We ran DFT (r2SCAN) on HfZr3C2N2 (space group Pmmm, orthorhombic) and found that its ρ(300 K) is 14.7 μΩ cm.
We ran r²SCAN+rVV10 on γ-indium(II) selenide (space group R3m, rhombohedral) and found that its V/N is 29.4 Å3/atom.
When InAl2P2N (space group P3m1, trigonal) is calculated with DFT-PBEsol, the incompressibility is 96 GPa.
We ran PET-OMAD-S (machine-learned potential) on W2NiB2 (space group Immm) and found that its arithmetic mean of the Voigt and Reuss shear moduli is 192.4 GPa, its aggregate Young's modulus Y (VRH) is 479.6 GPa, its νH is 0.246, its polycrystalline longitudinal sound velocity is 6.252 km s⁻¹, its aggregate shear-wave velocity VS is 3.628 km s⁻¹ and its Debye temperature from elastic wave velocities is 553.1 K.